Computed values

Formula  System  Theory  Electron work function [eV]
B27 titanium monosilicide(001) slab  d_slab = 9.9 Å  LDA  4.03